Simulation summary

crystal & symmetry & system & method & tensile surface stress averaged over directions [N/m] \\
\hline
vacancy-ordered double perovskite cesium hafnium iodide & - & (110) facet, a half-occupied layer of I termination above Cs2HfI2 & r²SCAN+rVV10 & 0.0 \\
scandium cobalt carbide (Sc3CoC4) & Immm, no. 71 & (001) facet, Sc termination above 2 C & r2SCAN & 2.0 \\
strontium ruthenium oxide (Sr4RuO6) & R-3c, no. 167 & (11-20) facet, 2 Sr termination above 2 O & r2SCAN & -0.2 \\
cobalt niobium sulfide (CoNb3S6) & P6322, no. 182 & (10-10) facet, a half-occupied layer of Nb2S4 termination above CoNb2S4 & r2SCAN & 0.0 \\
B2 NiGa & Pm-3m, no. 221 & (100) facet, a half-occupied layer of Ga termination above Ni & r2SCAN & 2.5 \\
CmPt2 & Fd-3m, no. 227 & (100) facet, a half-occupied layer of Cm termination above 2 Pt & r2SCAN & 1.2 \\
Mg4Pt3Au & P4/mmm & (100) surface, ending in half a plane of Mg over Pt3Au & r2SCAN & 2.5 \\
ytterbium zinc germanide (Yb2Zn3Ge3) & C2/m, no. 12 & (100) facet, YbZn termination above Zn & r2SCAN & 1.0 \\
ordered Ta0.5Nb2.5C2 & C2/m, no. 12 & (20-1) facet, a half-occupied layer of Nb termination above 2 C & r2SCAN & 2.4 \\
Ag2VO(P2O7) & P21/c, no. 14 & (010) facet, O termination above Ag & r²SCAN+U & 0.9 \\
K2NiF4-type Sr2MoO4 & - & (101) facet, a half-occupied layer of O termination above Sr & r2SCAN & 0.0 \\
alpha-PbO & P4/nmm & (103) surface, ending in Pb over O & r²SCAN+rVV10 & 0.2 \\
CaLaMgZn intermetallic & P4mm, no. 99 & (100) facet, a half-occupied layer of MgZn termination above CaLa & r2SCAN & 0.7 \\
niobium silicide (Nb10Si7) & P-31m, no. 162 & (0001) facet, a half-occupied layer of Nb2Si termination above 3 Si & r2SCAN & 3.1 \\
Zr4BN2 & Cmcm, no. 63 & (100) facet, Zr4BN2 termination above Zr4BN2 & r2SCAN & 1.2 \\
AgTe2Se4 & P-1, no. 2 & (010) facet, a half-occupied layer of Ag termination above Se & r²SCAN+rVV10 & -0.4 \\